Computed values

formula & case & method & remark & equilibrium charge state for E$_F$ = E$_{VBM}$ of 4H-SiC [e] & q at E$_F$ = E$_{CBM}$ (4H-SiC) [e] \\
\hline
interstitial H near the interface of nitrided SiO2 on 4H-SiC(11-20) & 3.8 Å into the amorphous SiO2 from interface 2, bonded to 1 N at charge +1, bonded to 1 Si at charge -1 & HISS & one site in one model; shallow levels aren't counted; its depth differs with its charge & 1 & -1 \\